According to r²SCAN, interstitial Mn in tungsten oxide WO3 in P2_1/c, monoclinic (remark: a lower state may be missing) has a local moment on the Mn atom (charge +2, in its PAW sphere) of 4.54 μB.
According to r²SCAN, interstitial Mn in O4SiZr in I4_1/amd, tetragonal (remark: a lower state may be missing) has a local moment on the Mn atom (charge +4, in its PAW sphere) of 2.73 μB, a local moment on the Mn atom (charge +3, in its PAW sphere) of 3.60 μB, a local moment on the Mn atom (charge +2, in its PAW sphere) of 4.36 μB, a local moment on the Mn atom (charge +1, in its PAW sphere) of 3.85 μB and a local moment on the Mn atom (charge 0, in its PAW sphere) of 3.53 μB.